Computed values

The recoil ejection of SiF from the surface of Si(100)(2×1) with H–Si–Si–H dimers after replacement of H by F to a coverage of 1.7 × 10¹⁴ atoms/cm² (single trajectory, recoil energy 8.683 eV, whole SiF group kicked along the outward surface normal, 3 Si–Si bonds to the surface, group's Si atom 1.51 Å below the topmost atom, 1.18 nm² cell, 0 K) was studied in r²SCAN molecular dynamics, where its SiF restoring force (t = 8.8 fs) equals 3.47 eV/Å, its SiF restoring force (t = 19.3 fs) equals 4.61 eV/Å, its SiF restoring force (t = 29.8 fs) equals 2.83 eV/Å, its SiF restoring force (t = 44.8 fs) equals 1.32 eV/Å, its SiF restoring force (t = 61.3 fs) equals 1.17 eV/Å and its SiF restoring force (t = 79.3 fs) equals 1.10 eV/Å.